First-principles data

Within rev-vdW-DF2, the band of the Si-H stretch of SiH bonded to two Cl and Si (one mode per cell) at the reacting site after the step SiH2Cl2(g) → SiHCl2* + H* (at the two atoms of one dimer (bare Si and bare Si)) on Si(001)-2×1 surface without adsorbates (2.4 nm² per periodic cell) (remark: not checked against measurements; the product may have lower forms) is found to have an infrared intensity (per cell, field normal to the surface) of 0.1 km/mol.